## ordered NaCuSe0.5S0.5 (Pmmn)
r2SCAN+rVV10 results
magnetic moment: 0.0 μB/atom